Calculated properties

wurtzite Al$_{0.67}$Sc$_{0.33}$N(0001) film sandwiched between two W(110) electrodes under short-circuit boundary conditions, 8 cation planes thick, ordered alloy with zigzag chains of the rarer cation, bcc W strained to fit the film, abrupt single-domain model, with 1 N added for each outermost cation at its top interface, polarized away from the top interface by r2SCAN+rVV10 (remark: not checked against measurements; an electrode reconstructed) -> change in electron barrier height at the top interface relative to the stoichiometric interface 1.42 eV
amorphous Ga-Zn oxide (Ga:Zn = 1:5), Zn atom (bonded to 4 O and 1 H; to 4 O without the defect; 1.78 Å from the defect) at interstitial H (charge -1; as H on metal; nearest metals Zn at 1.8 Å, Zn at 1.8 Å, Zn at 2.6 Å, Zn at 2.8 Å and Zn at 2.8 Å) by r²SCAN (remark: such values missed their lab check; a learned potential made the glass; usually not the lowest form at this charge) -> C_Q (e²qQ/h) of ⁶⁷Zn 17.8 MHz, asymmetry parameter η of the electric field gradient tensor 0.16